First-principles data

PBEsol ΔSCF on HSE06+D3(BJ) geometries gives a Mo atom (bonded to 5 S at 2.37 to 2.39 Å; 2.4 Å from the defect's centre; 2.9 Å into the monolayer MoS2 from the other interface) at an S vacancy (charge -2; spin moment 2 μB; 1.6 Å into the monolayer MoS2 from the interface) in a stack of a-Al2O3 on monolayer MoS2 (remark: atoms' shifts narrowly missed their lab check; one small model of the interface; the mean of any spin-split line) a core-level Mo 3d binding-energy shift (relative to the same atom without the defect) of -1.51 eV.
HSE06 ΔSCF on r2SCAN geometries predicts that Cl replacing S adjacent to Nb replacing Mo in molybdenite (MoS2) [P6_3/mmc] (2H polytype, at the measured lattice, charge 0, atom: Mo with 5 S at 2.39 to 2.40 Å and 1 Cl at 2.47 Å, 2.5 Å from the defect) (remark: such values missed their lab check, which had only other elements) has a core-level Mo 3d binding-energy shift (relative to the perfect crystal) of 0.10 eV.